Computed values

formula	system	functional	shortest Mo–Mo bond length [Å]	longest Mo–Mo bond [Å]	d(Mo–O_ads) [Å]
bare Mo(110) surface	surface Mo atom (bonded to 10 Mo, and to O of the adsorbate; 0.1 Å above the adsorbate-free surface's top heavy atom) beside intact adsorbed RuCpEt(CO)2, surface coverage 0.89 nm⁻²	r2SCAN+rVV10	2.66	3.21	2.25